Simulation summary

Q: What does DFT (PBEsol) give for TaMoN2 [Imm2] (+1.2% uniaxial strain along [010])?
A: The calculated Eg is 0.00 eV.

Q: What does non-SCC DFTB (tight binding) give for ST12 C?
A: The calculated Eg is 7.63 eV.
As measured, C (diamond, Fd-3m) has a band gap of 5.5 eV (298 K).

Q: What does vdW-DF-cx give for Pt6InBi [P4/mmm]?
A: The calculated Eg is 0.00 eV.

Q: What does DFT (PBEsol) give for hexagonal IrCoGe [P6_3/mmc, #194] (at 12 GPa)?
A: The calculated Eg is 0.00 eV.